DFT results

BiZrHfSb, (11-20)-oriented slab, approximately 10 Å thick, with Pb on the outermost Bi sites / rMS-RPBEl / DOS within ~0.2 eV of EF: 0.650 states/eV per atom
YSi2 (P6/mmm) / HISS / DOS within ~0.4 eV of EF: 0.464 states/eV per atom
orthorhombic IrRuLa4 (Cmmm, No. 65), (1 0 0) face, 4.7-Å-thick slab / HSE (remark: doubtful: it includes the strain energy of another functional's geometry) / surface energy σ: 0.80 J/m2
tetragonal NiMoTi4 (P4/mmm, No. 123), neutral Mo-on-Ti antisite defect (MoTi) (next to 4 Mo, 1 Ni and 9 Ti), 24-atom simulation cell, with respect to the elemental phases / MACE-MPA-0 (machine-learned potential) / defect formation enthalpy ΔHf: -0.18 eV